DFT results

formula, space group, system, experiment, theory, result
HBr (hydrogen bromide), Cmc21, -, -, hybrid DFT (HSE06), calculated energy gap 6.21 eV
Sr3Hg2, P4/mbm, -, -, linear response in r2SCAN, electron-phonon coupling constant λ (r2SCAN) 0.43
RbNi2CoO6, P-31m, temperature: 300, -, Boltzmann equation in r2SCAN+U, "r2SCAN+U BTE lattice thermal conductivity κ_lat at room temperature, averaged over x, y and z 40.64 W m⁻¹ K⁻¹; wave-like tunneling fraction of the lattice thermal conductivity at room temperature from the Boltzmann transport equation with r2SCAN+U 2 %"
ErOI, P4/nmm, temperature: 300, -, r2SCAN+rVV10, "κ_lat along the highest-conductivity axis (T = 300 K, r2SCAN+rVV10) 9.1 W m⁻¹ K⁻¹; lattice contribution to the thermal conductivity at room temperature (directional average, single isotope per element, r2SCAN + BTE) 6.29 W m⁻¹ K⁻¹; four-phonon scattering fraction for heat-carrying modes at room temperature from the Boltzmann transport equation with r2SCAN 11 %; Λ_50 at room temperature (phonon BTE, r2SCAN) 15.4 nm"
SbTe, P-3m1, -, -, r2SCAN+rVV10, LSPR quality factor −ε′/ε″ (λ = 633 nm) 0.14; R at 633 nm 71 %; luminous transmittance in daylight (10 nm film) 8 %; reflectance contrast between polarisations at 633 nm 3 points; mean interband contribution to Im ε between 800 and 2500 nm 39.5; ⟨σ_abs⟩/V over the 700–1350 nm band for a small sphere in H₂O 1.7 μm² per μm³
Mg2In3N2, I4/mmm, -, -, r2SCAN+rVV10, volume 19.5 Å³/atom
ordered NaTa0.5Nb0.5S2, P-6m2, -, -, DFT (r2SCAN), volume 17.8 Å³/atom
CaNH, Pmmn, -, -, hybrid DFT (HSE06), "calculated smallest direct band-gap energy E_g,dir 2.81 eV"
Sr2Cu3O5, Cmmm, -, -, rev-vdW-DF2, magnetic moment per atom 0.00 Bohr magnetons per atom
NaAu (sodium auride), Pm-3m, -, -, DFT (r2SCAN), volume 20.8 Å³/atom
RaTiN2, P4/nmm, -, -, DFT (r2SCAN), "calculated smallest direct band-gap energy E_g,dir 1.23 eV"
Rb2CaS2, Ibam, -, -, hybrid DFT (HSE06), "calculated smallest direct band-gap energy E_g,dir 3.89 eV"
nepheline (NaAlSiO4), -, non-spin-polarized, "NaAlSiO4 (nepheline, P63): formation enthalpy -3.0986 eV/atom (298 K)", r2SCAN+rVV10, formation energy per atom -3.00 eV atom⁻¹
Rb2PbGeBr6, P21, -, -, hybrid DFT (HSE06), "calculated smallest direct band-gap energy E_g,dir 3.47 eV"
LiW2N4H3, R3m, -, -, vdW-DF3-opt2, volume 8.8 Å³/atom
Ca2MgNi3N3, P42/mmc, -, -, DFT (PBEsol), crystal density 4.43 g/cm³; density of states at the Fermi level 0.49 per eV per atom